Simulation summary

1T-PtS2 in P-3m1, +2.25% shear strain between [1-100] and [0001] / rVV10 / theoretical energy gap: 0.29 eV [experiment: unstrained PtS2 (P-3m1): band gap = 0.95 eV (layer-type structure)]